Ge substituting for Co in Co2HfSi2 in I4/mmm (1 in 10) was studied in r2SCAN+rVV10, where its DOS near EF (about ±0.4 eV) equals 0.491 states/eV per atom. A neutral Ti vacancy in MgTi2Rh3 in P4/mmm (24-atom cell) was studied in DFT-PBEsol, where its DOS near EF (about ±0.4 eV) equals 0.490 states/eV per atom. NbW2S3Te3 in Cm was studied in vdW-DF, where its DOS near EF (about ±0.4 eV) equals 0.349 states/eV per atom. The Al_{Mn}^× defect (next to 4 Fe and 4 Mn) in cubic Mn2FeAl in F-43m (32-atom cell) was studied in r2SCAN+rVV10, where its DOS near EF (about ±0.4 eV) equals 0.843 states/eV per atom and its spin polarisation near the Fermi level equals -46.71 %. Within DFT-PBEsol, the Al_{Cu}^× defect in MnCu2Al Heusler alloy in Fm-3m (32-atom cell) is found to have a DOS near EF (about ±0.4 eV) of 0.401 states/eV per atom, a spin polarisation near the Fermi level of -20.79 % and a highest spin magnetic moment among all atomic sites of 3.330 μB. The Ga_{Ir}^× defect in orthorhombic ZrIrGa2 in Cmcm (32-atom cell) was studied in DFT-r2SCAN, where its DOS near EF (about ±0.4 eV) equals 0.292 states/eV per atom. Within BLYP, orthorhombic WMoC in Pca21 is found to have a DOS near EF (about ±0.4 eV) of 0.542 states/eV per atom. Within DFT-PBEsol, Ti6PtAu in Pm-3 is found to have a DOS near EF (about ±0.4 eV) of 1.140 states/eV per atom. The Sn_{Y} defect in hexagonal YSi2 (1 in 8) was studied in MGGAC, where its DOS near EF (about ±0.4 eV) equals 0.493 states/eV per atom. Within DFT-r2SCAN, the Ag_{Cu} defect in orthorhombic Cu2CdSnSe2Te2 in Fmm2 (1 in 8) is found to have a DOS near EF (about ±0.4 eV) of 0.123 states/eV per atom. Co substituting for Fe in L12 Fe3Pt in Pm-3m (1 in 24) was studied in DFT-PBEsol, where its DOS near EF (about ±0.4 eV) equals 1.201 states/eV per atom, its spin polarisation near the Fermi level equals -25.98 %, its total spin moment per cell equals 63.98 μB and its highest spin magnetic moment among all atomic sites equals 2.666 μB. Within rVV10, the Sc_{W} defect (next to 2 S and 4 Se) in triclinic W3ReSSe7 in P1 (1 in 6) is found to have a DOS near EF (about ±0.4 eV) of 0.442 states/eV per atom. The Pb_{Zr} defect in rhombohedral Hf2ZrNbN4 in R-3m (1 in 4) was studied in rVV10, where its DOS near EF (about ±0.4 eV) equals 0.343 states/eV per atom. Within r2SCAN+SOC, monoclinic LuAlC in P21/m is found to have a DOS near EF (about ±0.4 eV) of 0.120 states/eV per atom. Within DFT-PBEsol, the Ir_{Al}^× defect in tetragonal Ir4Ga3Al in P4/mmm (32-atom cell) is found to have a DOS near EF (about ±0.4 eV) of 0.430 states/eV per atom. Within rev-vdW-DF2, the O_{F} defect in trigonal Rb2NbF6 in P-3m1 (8.33% O) is found to have a DOS near EF (about ±0.4 eV) of 0.601 states/eV per atom. The Cu_{Zr}^× defect (site 2 of 2) in orthorhombic ZrCuGa in Imm2 (24-atom cell) was studied in MS-B86bl, where its DOS near EF (about ±0.4 eV) equals 0.583 states/eV per atom. Within DFT-r2SCAN, the Nb_{Zr} defect in cubic Zr3InC in Pm-3m (16.7% Nb) is found to have a DOS near EF (about ±0.4 eV) of 0.565 states/eV per atom. HfNi6Ga6 in C2/m was studied in DFT-r2SCAN, where its DOS near EF (about ±0.4 eV) equals 0.562 states/eV per atom. Within DFT-PBEsol, rhombohedral Sc2Pd4ZnIn in R-3m is found to have a DOS near EF (about ±0.4 eV) of 0.537 states/eV per atom. TaW7 in Pm-3 was studied in vdW-DF-cx, where its DOS near EF (about ±0.4 eV) equals 0.558 states/eV per atom. Within DFT (LDA), a neutral Zn vacancy in LaZnSi in P63/mmc (24-atom cell) is found to have a DOS near EF (about ±0.4 eV) of 0.638 states/eV per atom. Within mBEEF, tetragonal MgSc2Hf in P4/mmm is found to have a DOS near EF (about ±0.4 eV) of 0.977 states/eV per atom. Within BEEF-vdW, IrCo6 in P-6m2 is found to have a DOS near EF (about ±0.4 eV) of 1.050 states/eV per atom, a spin polarisation near the Fermi level of -37.92 % and a highest spin magnetic moment among all atomic sites of 1.666 μB.